Task: estimate the r²SCAN result for NaBa2RhO6 [Imm2, no. 44].
Answer: density 5.72 g cm⁻³, signed distance to the hull of all other phases (positive above) 46 meV/atom and cohesive energy 4.57 eV/atom

Q: What does r²SCAN give for Ni9Sn [P-3m1, no. 164]?
A: The density is 9.43 g cm⁻³, the signed distance to the hull of all other phases (positive above) is 54 meV/atom, the cohesive energy is 4.51 eV/atom and the DOS at EF is 1.04 per eV per atom.

Q: What does r2SCAN+rVV10 give for NaLiBa2F6 [Fm-3m]?
A: The density is 5.21 g cm⁻³, the signed distance to the hull of all other phases (positive above) is 36 meV/atom and the cohesive energy is 5.01 eV/atom.

Task: estimate the r2SCAN+U result for TlMn3O6 [C2/m].
Answer: density 5.62 g cm⁻³

Q: What does r2SCAN+rVV10 give for BiTa7O19 [P-6c2, no. 188]?
A: The density is 8.84 g cm⁻³, the signed distance to the hull of all other phases (positive above) is -9 meV/atom and the cohesive energy is 7.26 eV/atom.

Q: What does r2SCAN+U give for Sr2NiRhO6 [R-3, no. 148]?
A: The density is 5.98 g cm⁻³ and the signed distance to the hull of all other phases (positive above) is -9 meV/atom.

Q: What does r²SCAN give for disodium metasilicate [C2/m, no. 12]?
A: The density is 3.57 g cm⁻³, the signed distance to the hull of all other phases (positive above) is 241 meV/atom and the cohesive energy is 4.87 eV/atom.
Experimentally, Na2SiO3 (amorphous) has a density of 2.56 g/cm³.

Task: estimate the HSE result for Na5Sm2NbO8 [P2/m, no. 10].
Answer: density 4.86 g cm⁻³ and signed distance to the hull of all other phases (positive above) 36 meV/atom